Simulation summary

## rhombohedral VHf$_{2}$TaC$_{4}$ in R-3m
HSE06 results
remark: doubtful: it includes the strain energy of another functional's geometry
formation energy per atom: -0.82 eV atom⁻¹

## rhombohedral Pb$_{2}$ScBiO$_{6}$ in R-3
RS-DDH results
calculated band gap E$_{g}$: 2.56 eV